{"compound": "BaLa2Co", "space_group": "R3m", "system": "(11-20) surface, 6.1 Å film", "method": "HSE", "E_vac − E_F [eV]": 2.26}